First-principles data

Mg$_3$BN$_3$ in P4/mmm
functional: DFT (PBEsol)
stiffness matrix element C33: 271.4 GPa
stiffness matrix element C44: 20.89 GPa
Hill-averaged Poisson ratio: 0.313
polycrystalline P-wave velocity: 8.228 km s⁻¹
transverse acoustic velocity v$_T$ in polycrystalline form: 4.292 km s⁻¹
Θ$_D$ (elastic): 649.9 K

Pd2Cu3In3 in P-62m
functional: HSE06 hybrid DFT
stiffness matrix element C33: 132.1 GPa
stiffness matrix element C44: 67.26 GPa
Hill-averaged Poisson ratio: 0.339
polycrystalline P-wave velocity: 4.140 km s⁻¹
transverse acoustic velocity v$_T$ in polycrystalline form: 2.044 km s⁻¹
Θ$_D$ (elastic): 266.5 K

Al$_3$Ga$_2$CuY$_3$ in P$\bar{6}$2m
functional: DFT (PBEsol)
stiffness matrix element C33: 152.4 GPa
stiffness matrix element C44: 89.54 GPa
Hill-averaged Poisson ratio: 0.214
polycrystalline P-wave velocity: 5.679 km s⁻¹
transverse acoustic velocity v$_T$ in polycrystalline form: 3.427 km s⁻¹
Θ$_D$ (elastic): 420.6 K

SnInMg$_4$ in P4/mmm
functional: DFT (PBEsol)
stiffness matrix element C33: 62.86 GPa
stiffness matrix element C44: 28.80 GPa
Hill-averaged Poisson ratio: 0.275
polycrystalline P-wave velocity: 4.433 km s⁻¹
transverse acoustic velocity v$_T$ in polycrystalline form: 2.471 km s⁻¹
Θ$_D$ (elastic): 277.9 K

Ga$_2$WV$_3$C$_2$ in P3m1
functional: DFT (PBEsol)
stiffness matrix element C33: 324.6 GPa
stiffness matrix element C44: 156.4 GPa
Hill-averaged Poisson ratio: 0.236
polycrystalline P-wave velocity: 6.563 km s⁻¹
transverse acoustic velocity v$_T$ in polycrystalline form: 3.860 km s⁻¹
Θ$_D$ (elastic): 557.0 K

Mg4SnGeO8 in P3m1
functional: DFT (PBEsol)
stiffness matrix element C33: 301.9 GPa
stiffness matrix element C44: 37.66 GPa
Hill-averaged Poisson ratio: 0.315
polycrystalline P-wave velocity: 6.260 km s⁻¹
transverse acoustic velocity v$_T$ in polycrystalline form: 3.253 km s⁻¹
Θ$_D$ (elastic): 479.2 K

Hf2Zr3Cu in P4/mmm
functional: DFT (PBEsol)
stiffness matrix element C33: 143.7 GPa
stiffness matrix element C44: 62.70 GPa
Drude ħω_p (rms average over x, y and z): 4.102 eV
intraband plasma energy for polarisation parallel to the basal plane: 4.512 eV
c-axis unscreened plasma energy: 3.125 eV
mean ρ$_0$ × λ over crystal directions: 10.94 10⁻¹⁶ Ω m²

Cu$_2$Pt$_3$Ba in P6/mmm
functional: DFT (PBEsol)
stiffness matrix element C33: 247.7 GPa
stiffness matrix element C44: 62.84 GPa
Hill-averaged Poisson ratio: 0.305
polycrystalline P-wave velocity: 4.195 km s⁻¹
transverse acoustic velocity v$_T$ in polycrystalline form: 2.220 km s⁻¹
Θ$_D$ (elastic): 284.1 K

Ni$_2$TiSi$_2$ in I4/mmm
functional: HSE06 hybrid DFT
stiffness matrix element C33: 313.2 GPa
stiffness matrix element C44: 78.50 GPa
Hill-averaged Poisson ratio: 0.347
polycrystalline P-wave velocity: 6.763 km s⁻¹
transverse acoustic velocity v$_T$ in polycrystalline form: 3.272 km s⁻¹
Θ$_D$ (elastic): 470.1 K

Ga$_2$AgMo in P4/mmm
functional: DFT (PBEsol)
stiffness matrix element C33: 203.0 GPa
stiffness matrix element C44: 75.40 GPa
Drude ħω_p (rms average over x, y and z): 5.275 eV
intraband plasma energy for polarisation parallel to the basal plane: 5.130 eV
c-axis unscreened plasma energy: 5.553 eV
mean ρ$_0$ × λ over crystal directions: 10.64 10⁻¹⁶ Ω m²

Zr$_3$Si$_5$ in P$\bar{6}$2m
functional: DFT (PBEsol)
stiffness matrix element C33: 226.2 GPa
stiffness matrix element C44: 88.07 GPa
Hill-averaged Poisson ratio: 0.348
polycrystalline P-wave velocity: 6.060 km s⁻¹
transverse acoustic velocity v$_T$ in polycrystalline form: 2.923 km s⁻¹
Θ$_D$ (elastic): 385.2 K

TaTi$_3$C$_2$ in R$\bar{3}$m
functional: DFT (PBEsol)
stiffness matrix element C33: 281.4 GPa
stiffness matrix element C44: 25.25 GPa
Hill-averaged Poisson ratio: 0.360
polycrystalline P-wave velocity: 5.720 km s⁻¹
transverse acoustic velocity v$_T$ in polycrystalline form: 2.671 km s⁻¹
Θ$_D$ (elastic): 380.3 K

AgZnCl$_3$ in P$\bar{3}$1m
functional: DFT (PBEsol)
stiffness matrix element C33: 25.81 GPa
stiffness matrix element C44: 0.75 GPa
Hill-averaged Poisson ratio: 0.400

CaSrNI in P$\bar{3}$m1
functional: vdW-DF-cx
stiffness matrix element C33: 98.58 GPa
stiffness matrix element C44: 31.08 GPa
Hill-averaged Poisson ratio: 0.236
polycrystalline P-wave velocity: 4.622 km s⁻¹
transverse acoustic velocity v$_T$ in polycrystalline form: 2.715 km s⁻¹
Θ$_D$ (elastic): 309.8 K

GaAlSc$_4$N$_2$ in P$\bar{6}$m2
functional: DFT (PBEsol)
stiffness matrix element C33: 227.5 GPa
stiffness matrix element C44: 75.70 GPa
Hill-averaged Poisson ratio: 0.216
polycrystalline P-wave velocity: 7.373 km s⁻¹
transverse acoustic velocity v$_T$ in polycrystalline form: 4.436 km s⁻¹
Θ$_D$ (elastic): 584.5 K

Rb$_2$SeCl$_4$Br$_2$ in I4/mmm
functional: DFT (PBEsol)
stiffness matrix element C33: 19.88 GPa
stiffness matrix element C44: 9.05 GPa
Hill-averaged Poisson ratio: 0.267
polycrystalline P-wave velocity: 2.572 km s⁻¹
transverse acoustic velocity v$_T$ in polycrystalline form: 1.451 km s⁻¹
Θ$_D$ (elastic): 156.1 K